Computed values

Crystal	Space group	Theory	Result
Sc2Ni2Si3	#63	r2SCAN meta-GGA	Sc 3d PDOS per atom integrated over occupied states 2.0; centroid of the occupied Sc 3d PDOS (EF = 0) -2.38 eV; Ni 3d PDOS per atom integrated over occupied states 8.9; centroid of the occupied Ni 3d PDOS (EF = 0) -2.43 eV; Si 3p PDOS per atom integrated over occupied states 3.1; centroid of the occupied Si 3p PDOS (EF = 0) -3.77 eV
Rb3V2F7	I4/mmm	r²SCAN+U	shortest V–F distance 2.08 Å; shortest Rb–F distance 2.80 Å